First-principles data

Formula, System, Theory, Remark, net Pt deposition per ALD cycle at 100 °C [atoms/nm²], net Si deposition per ALD cycle at 100 °C [atoms/nm²]
"thermal ALD of PtSi on Si-terminated PtSi(011) (axes b < a < c) from Pt(MeCp)(CH3)3, then SiH3N(CH3)2", "doses: 10 Pa for 2 s then 100 Pa for 10 s, with 5 s purges", a mean-field microkinetic model on optB88-vdW//rev-vdW-DF2 (worse than guessing on published processes), "this model missed its lab check; growth from the precursor alone may be false; the model has no sink for the precursor's carbon, so any that stays limits growth; saturation is unsure, as dense layers rebuild the surface; no growth of PtSi, with solid SiC favoured; that may be false, as this functional puts deposition too far uphill; not yet steady", 0.00, 0.00